DFT results

Calculations on an ordered Mg0.8Zn0.2Cu(110) slab [#123] (d_slab = 6.5 Å) with DFT-r2SCAN yield a surface energy of 1.12 J/m².

Calculations on a Zr2Te(100) slab [#12] (d_slab = 15.2 Å) with DFT-r2SCAN yield a surface energy of 0.85 J/m².

Calculations on the (111) surface of Co8N [Fm-3m] (4.1 Å film) with MACE-MPA-0 (machine-learned potential) yield a surface energy of 2.44 J/m².

Calculations on an YPt2Al(11-20) slab [#166] (d_slab = 8.7 Å) with DFT-HSE06 (remark: doubtful: it includes the strain energy of another functional's geometry) yield a surface energy of 1.51 J/m².

Calculations on the (001) surface of CaMgIn [P4/nmm] (16.4 Å film) with DFT-HSE06 (remark: doubtful: it includes the strain energy of another functional's geometry) yield a surface energy of 0.51 J/m².

With r²SCAN+rVV10, we obtain for the (100) surface of Rh3Pd [I4/mmm] (7.6 Å film) (remark: doubtful: it includes the strain energy of another functional's geometry) a surface energy of 2.73 J/m².

Calculations on a NiAuZn3(010) slab [#11] (d_slab = 7.3 Å) with DFT-r2SCAN yield a surface energy of 1.40 J/m².

Calculations on a SrLa2SnO6(001) slab [#14] (d_slab = 6.0 Å) with DFT-HSE06 yield a surface energy of 0.80 J/m².

Calculations on a V4Cr(10-11) slab [#166] (d_slab = 13.8 Å) with DFT-r2SCAN yield a surface energy of 3.06 J/m².

Calculations on an Y2IrNi(010) slab [#38] (d_slab = 11.6 Å) with r²SCAN+rVV10 yield a surface energy of 1.67 J/m².

Calculations on the (10-10) surface of Pd6Ge2S [P-62m] (17.9 Å film) with DFT-r2SCAN yield a surface energy of 1.34 J/m².

Calculations on the (100) surface of BaPt2GeBi [P21/m] (14.3 Å film) with DFT-r2SCAN yield a surface energy of 0.64 J/m².

With EAM (force field), we obtain for a TiMo3(110) slab [#225] (d_slab = 11.0 Å) a surface energy of 1.94 J/m².

With DFT-PBEsol, we obtain for the (110) surface of Ti2CoGa [P4/mmm] (7.8 Å film) a surface energy of 1.85 J/m².

With PET-OMat-S (machine-learned potential), we obtain for a Zr2PtGe2(100) slab [#127] (d_slab = 9.8 Å) a surface energy of 1.46 J/m².

Calculations on a MgY5Sc4(110) slab [#123] (d_slab = 9.7 Å) with WC (remark: doubtful: it includes the strain energy of another functional's geometry) yield a surface energy of 1.20 J/m².

Calculations on a CsNaPtAs2(100) slab [#63] (d_slab = 6.8 Å) with DFT-HSE06 yield a surface energy of 0.10 J/m².

Calculations on an Y6MoSb2(10-10) slab [#189] (d_slab = 7.0 Å) with DFT-PBEsol yield a surface energy of 0.99 J/m².

Calculations on an IrAg2Zn8(001) slab [#71] (d_slab = 11.3 Å) with DFT-HSE06 (remark: doubtful: it includes the strain energy of another functional's geometry) yield a surface energy of 0.92 J/m².

With DFT-r2SCAN, we obtain for a HfCu2Al(10-10) slab [#194] (d_slab = 7.2 Å) a surface energy of 2.42 J/m².

Calculations on a Pd3Au2In2Sn(11-20) slab [#160] (d_slab = 11.1 Å) with DFT-r2SCAN (remark: doubtful: it includes the strain energy of another functional's geometry) yield a surface energy of 0.74 J/m².

With DFT-PBEsol, we obtain for a Ba3Y2O6(101) slab [#139] (d_slab = 4.3 Å) a surface energy of 0.63 J/m².

With rev-vdW-DF2, we obtain for a Ca2Pd2Bi(100) slab [#127] (d_slab = 3.9 Å) (remark: doubtful: it includes the strain energy of another functional's geometry) a surface energy of 0.97 J/m².

With r²SCAN+D3(BJ)+SOC, we obtain for a Mg2Y3Au3In(010) slab [#38] (d_slab = 19.5 Å) (remark: doubtful: it includes the strain energy of another functional's geometry) a surface energy of 1.67 J/m².

Calculations on a Pt2Au(0001) slab [#164] (d_slab = 20.9 Å) with DFT-PBEsol yield a surface energy of 1.68 J/m².

Calculations on an ordered Cd0.6Hg0.4Se0.2Te0.8(100) slab [#44] (d_slab = 9.1 Å) with DFT-PBEsol yield a surface energy of 0.23 J/m².

With HSEsol, we obtain for the (001) surface of SnSeTe [Pnma] (8.8 Å film) (remark: doubtful: it includes the strain energy of another functional's geometry) a surface energy of 0.16 J/m².

With SevenNet-0 (machine-learned potential), we obtain for an YAgS2(100) slab [#10] (d_slab = 19.4 Å) a surface energy of 0.28 J/m².

With DFT-r2SCAN, we obtain for a Sc2S(10-10) slab [#194] (d_slab = 14.8 Å) a surface energy of 1.35 J/m².

Calculations on a CsMo3S3(0001) slab [#176] (d_slab = 8.8 Å) with SCAN+rVV10 (remark: doubtful: it includes the strain energy of another functional's geometry) yield a surface energy of 1.05 J/m².

With DFT-HSE06, we obtain for a Ta7Mo(11-20) slab [#166] (d_slab = 6.9 Å) (remark: doubtful: it includes the strain energy of another functional's geometry) a surface energy of 2.73 J/m².

Calculations on a MgLaSc2Pd4(11-20) slab [#166] (d_slab = 4.6 Å) with DFT-PBEsol yield a surface energy of 1.15 J/m².